Calculated properties

* LaMnSbO6 (P312): HSE06 hybrid DFT net magnetic moment 0.33 μB/atom